Simulation summary

Formula, Space group, System, Theory, Remark, Result
"O-covered Mo(110) (0.50 ML, threefold sites, 2×1)", -, "N atom (in C9H24N3Zr; bonded to 2 C and Zr; one of 2 alike) of reacted Zr(NEtMe)4 (split into C9H24N3Zr (on Mo and O) and C3H8N (on Mo)), θ = 0.55 nm⁻²", r²SCAN ΔSCF on r²SCAN+rVV10 geometries, "its lab check passed, but had no case like this; other products may be lower", N 1s core-level binding energy relative to E_F (calibrated against one experimental peak) 397.53 eV
"clean, distorted cubic TaN(100) surface", -, "O atom (bonded to 2 O) of intact adsorbed O3, θ = 0.65 nm⁻²", r²SCAN ΔSCF on r²SCAN+rVV10 geometries, "its lab check passed, but had no case like this; the thin slab distorts; the surface is metastable, as it has a lower form; the slab is probably too thin, so it may be 0.4 eV off; at best metastable, as a reacted form is lower", O 1s core-level binding energy relative to E_F (calibrated against one experimental peak) 532.50 eV
non-crystalline InGaZnO4, -, "O atom (of a hydroxyl; neighbours Zn at 2.03 Å (which has 4 O), Zn at 2.07 Å (5 O), In at 2.35 Å (6 O); H at 0.970 Å; 0.97 Å from the defect) at interstitial H (charge +1; as a hydroxyl; nearest metals In at 2.5 Å, Zn at 2.5 Å, Zn at 2.5 Å, Ga at 2.8 Å and Zn at 3.1 Å), spectral broadening 1 eV, measured ZnO peak used as the energy calibration standard", r²SCAN with a full core hole, such values missed their lab check; a learned potential made the glass, "E_onset (O K-edge, σ = 0.25 Mb) 533.66 eV; O K-edge XAS intensity-weighted average energy (IWAE, 528–548 eV) 539.00 eV; E_peak (O K-edge XAS, peak 1 of 2) 536.1 eV; O K-edge XAS peak position (peak 2 of 2) 540.2 eV"
wz-ZnO with a cation-site Cd concentration of 8.33%, -, "film orientation (0001), 0% biaxial strain, Zn44Cd4O48 simulation cell, one quasi-random structure", r²SCAN+rVV10, -, "mean Z*_⊥(Zn), perpendicular to c 2.10 e; mean Z*_zz of Zn (z ∥ c) 2.15 e; mean Z*_⊥(Cd), perpendicular to c 2.20 e; mean Z*_zz of Cd (z ∥ c) 2.25 e; mean Z*_⊥(O), perpendicular to c -2.11 e; mean Z*_zz of O (z ∥ c) -2.16 e"
gaseous CoH(OH)Cl2, -, -, ωB97M-V//ωB97X-D3(BJ), "a species has a lower, rearranged form", ground-state multiplicity 2
α-cristobalite SiO2(101) surface with 4.9 single silanol groups per nm², -, "adsorbed product of the step O-GaCl2* + H → O-GaCl* + HCl (earlier: GaCl3 monomer binds at O-H and loses Cl as HCl), θ = 0.61 nm⁻²", r²SCAN on r²SCAN+rVV10 geometries, the product may have lower forms, change in vacuum level on adsorption (after minus before) 0.03 eV
4H-SiC, P63mc, "As on Si's site next to B on C's site, 4H polytype, charge +1, spin 1/2, on the quasi-cubic site of C and the quasi-cubic site of Si, about C1 symmetry, nucleus: As with 3 C at 1.93 Å and 1 B at 1.94 Å, part of the defect, 1.94 Å from the atom with the most spin", r²SCAN on HSE06 geometries, probably depends on the cell's size; the isotropic part lacks core polarization; in a test radical the isotropic part was over 25% off the all-electron value, "isotropic hyperfine coupling to arsenic-75 -36.9 MHz; b(⁷⁵As) (anisotropic hf term, A∥ = a + 2b) -1.71 MHz"
joint attack of aqueous HF and H3O⁺ on cluster-modeled low-k organosilicate (Si(OH)2F-CH3) with Si-C bond rupture, -, "extra explicit H2O: 3, etchant: 1 mol/L, preassociated, mechanism: associative, path: alternative to lowest found", ωB97M-V/C-PCM//B3LYP-D4, this method missed its lab check, Gibbs energy of activation at 25 °C taken as the largest increase from the reactants or any preceding minimum 159.2 kJ mol⁻¹
OH-terminated α-Al2O3(0001) with 15.3 bridging OH nm⁻², -, "band of the Al-O stretch of OH bonded to two Al (4 modes per cell) at the reacting site after the step O-H* + MoOCl4 → O-MoOCl3* + HCl, slab model with a cell area of 1.4 nm²", r²SCAN+rVV10, "such values missed their lab check in r2SCAN+rVV10; the product may have lower forms; less sure, as it couples to atoms that were held", mean harmonic wavenumber weighted by IR intensity 689 1/cm
wurtzite AlN, -, "sulfur–beryllium complex (S_{N}–Be_{Al}), charge +1, Cs symmetry, atom: the defect's Be, with 2 N and 1 S as neighbours", r2SCAN, -, Einstein frequency along the stiffest axis (all other atoms fixed) 804 1/cm; Einstein-oscillator wavenumber ν̃_E for one atom vibrating along its second-stiffest axis in an otherwise rigid lattice 638 1/cm; Einstein wavenumber along the softest principal axis (all other atoms fixed) 382 1/cm
(10-11)/[1-210] STGB of close-packed hexagonal Ru, -, "boundary-normal tension at 0 K under lateral constraint, 28-site bicrystal (narrowest 2.7 Å across), GB-to-GB distance 14 Å, 450 eV cutoff energy, strain relative to the clean cell's length", r2SCAN, -, "distance between the Ru–Ru neighbours stretched most by the load at the highest stress 3.70 Å; largest empty-sphere radius at the maximum stress, measured to nuclear centres 2.1 Å; largest lateral slip between neighbouring atoms at the highest stress 0.3 Å"
amorphous In-Zn oxide (In:Zn = 1:5), -, "O atom (bonded to 4 Zn; 3.18 Å from the defect) at an O vacancy (charge 0; the missing O was bonded to 4 Zn; nearest metals Zn at 1.6 Å, Zn at 1.7 Å, Zn at 1.8 Å, Zn at 2.0 Å and Zn at 3.4 Å)", HSE06 on r²SCAN geometries, such values missed their lab check; a learned potential made the glass, ¹⁷O quadrupole coupling C_Q (eQV_zz/h) -1.89 MHz
reaction Ni(iPr-amd)2* → Ni(iPr-amd)* + iPr-amd* on Al/Ni-terminated NiAl(110) precovered with 8.5 H per nm², -, "1.64 nm² cell, iPr-amd: N,N'-diisopropylacetamidinate", harmonic transition-state theory on optB88-vdW//rev-vdW-DF2, "the same calculation in rev-vdW-DF2 missed its lab check on clean surfaces' barriers; the barrier may be far too high, as the path may not begin at the reactant's lowest pose; the surface itself rearranges; DFT didn't follow the whole path; may be too fast, as any rise to the separated fragments isn't counted", lg(k_fwd/s⁻¹) at 200 °C 6.7; lg(k_fwd/s⁻¹) at 300 °C 7.7; lg(k_fwd/s⁻¹) at 400 °C 8.4
the reaction SiF3CH3* → CH3* + SiF3* on Co/Si-terminated CoSi2(110), -, -, rev-vdW-DF2, DFT didn't follow the whole path, "breaking C-Si bond distance at the TS 1.96 Å; ν_imag of the transition state (magnitude, slab frozen) 108 1/cm; Q_ads^TS (Bader, net) -0.27 e; ZPE correction to the forward barrier -0.03 eV"
Al on Ga's site near the interface of amorphous Al2O3 on β-Ga2O3(-201), -, 2.3 Å from interface 1 on the β-Ga2O3 side, r2SCAN, one site in one model; shallow levels aren't counted, stable charge across the gap of β-Ga2O3 0.00 e
Co on Al sites at the coincidence-matched interface of bilayer graphene with Al3Sc(111), -, "solute on the most open Al site, 0.87 nm² per solute atom, 3:16 surface-cell match, 30° rotation, graphene strain 1.8% and 1.8%", r²SCAN+rVV10, "not checked against measurements; an idealized interface, with no sites tried inside the graphene", E_seg relative to a substitutional site in bulk Al3Sc (negative if bound) 0.61 eV
lone yttrium atom on a free-standing one-layer 1H-MoSe2 membrane with a small pore of two neighbouring missing Se columns, -, -, RPBE on r²SCAN+rVV10 geometries, "not checked against measurements; the highest hop lies on one face, not in the crossing; leaving the opening costs more", "permeation barrier across the sheet, referenced to the lowest-energy site 0.75 eV"
the reaction Nb(CH3)3Cl2* + Si* → Nb(CH3)3Cl* + SiCl* on Si-terminated NbSi2(10-12) precovered with 13.7 Si per nm², -, 1.53 nm² cell, r²SCAN+rVV10//rev-vdW-DF2, the same calculation in rev-vdW-DF2 missed its lab check on clean surfaces' barriers; the layer has a lower arrangement that the search missed; the surface itself rearranges, "transition-state energy relative to that on the clean surface, both referenced to the gas phase 1.26 eV"
homogeneous gas-phase protolytic reaction between Ta(CH3)2Cl2F and HF producing Ta(CH3)Cl2F2 and CH4, -, -, transition-state theory with Eckart tunneling on CCSD(T)//ωB97X-D3(BJ), "the same calculation in ωB97M-V missed its lab check on rates; its basis overbinds saddles with such heavy atoms, so the barrier is probably too low", log₁₀ of the rate coefficient in cm³ molecule⁻¹ s⁻¹ at 100 °C in the high-pressure limit -16.3; log₁₀ of the rate coefficient in cm³ molecule⁻¹ s⁻¹ at 200 °C in the high-pressure limit -15.7; log₁₀ of the rate coefficient in cm³ molecule⁻¹ s⁻¹ at 300 °C in the high-pressure limit -15.2; log₁₀ of the rate coefficient in cm³ molecule⁻¹ s⁻¹ at 400 °C in the high-pressure limit -14.9
glassy CaMgSi2O6, -, "one N2 molecule, most stable site in a single supercell, center 1.94 Å from the nearest unperturbed host atom, shortest guest–host distance d(N–Mg) = 2.33 Å, static", r²SCAN+rVV10, a learned potential made the glass; bonds of the glass change, overall charge on the molecule by Bader partitioning -0.10 e; molecular bond length 1.112 Å; maximum host-atom displacement 0.83 Å; strain energy stored in the glass 0.44 eV
reaction Mo(N(CH3)2)* + H* → Mo* + HN(CH3)2* on Mo/Si-terminated tetragonal MoSi2(110), -, -, harmonic transition-state theory on rev-vdW-DF2, "this method missed its lab check on barriers; the saddle is only one stage's, and another may be higher; DFT didn't follow the whole path", "log10 of the forward rate constant in s⁻¹ at 200 °C, per site at unit coverages 1.2; log10 of the forward rate constant in s⁻¹ at 300 °C, per site at unit coverages 3.1; log10 of the forward rate constant in s⁻¹ at 400 °C, per site at unit coverages 4.5; log10 of the backward rate constant in site⁻¹ s⁻¹ at 300 °C and unit coverages 8.5"
glassy SnO2, -, "reaction Sn-O + HBr → Sn-Br + H-O of one molecule with one Sn-O bond, in the product formed at one 2.04 Å bond chosen for its low-lying saddle point, between the attacked Sn (bonded to 6 O) and the leaving O (bonded to 3 Sn, at 100° and 121° to the bond)", r²SCAN+rVV10, a learned potential made the glass; other bonds change too; the molecule splits at another bond first; the attacked bond doesn't fully break, distance between the attacked Sn and the leaving O 2.16 Å; separation between the Sn under attack and the incoming molecule's Br 2.66 Å; interatomic distance between the reacting molecule's Br and the migrating H 3.23 Å; separation between the departing oxygen and the hydrogen being transferred 1.04 Å
interstitial Al inside the layer in free-standing monolayer 2H-MoSe2, -, -, HSE06, the same atoms are lower as another defect; its charges may be different centres; such values missed their lab check, charge-state transition level (+1/0) referenced to the VBM 0.36 eV; charge-state transition level (+1/0) under the CBM 1.62 eV; ε(+1/0) vs. vacuum -5.36 eV; charge-state transition level (0/-1) referenced to the VBM 1.05 eV; charge-state transition level (0/-1) under the CBM 0.92 eV; ε(0/-1) vs. vacuum -4.67 eV
silicon–carbon bond cleavage by H3PO4 under aqueous conditions for SiC or SiCO modeled as the cluster SiF3-CH2SiH3, -, "3 additional explicit water molecules, 1 M etchant, associative mechanism", LC-ωPBE-D3(BJ)/SMD//B3LYP-D4, this method missed its lab check; the change with temperature is unreliable, per-bond log10 TST rate (rate in s⁻¹) for 1 M etchant at T = 80 °C -10.7; per-bond log10 TST rate (rate in s⁻¹) for 1 M etchant at T = 160 °C -8.3